Computed values

When Sb on Ge's site next to a vacancy of Ge in diamond-cubic Ge (Fd-3m) (at the measured lattice, charge -2, spin 1/2, about Cs symmetry, nucleus: Sb with 3 Ge at 2.64 to 2.65 Å, part of the defect, 3.37 Å from the atom with the most spin) is calculated with DD-PBE0 on HSE06 geometries (remark: probably depends on the cell's size; the isotropic part lacks core polarization), the A_iso(¹²¹Sb) is -23.3 MHz and the ¹²¹Sb dipolar hyperfine coupling T (A∥ = a_iso + 2T) is -0.31 MHz.